Within GGA-PBEsol, Li2TlAsSe3S (space group Cm) is found to have an electron effective mass of 0.85 m0.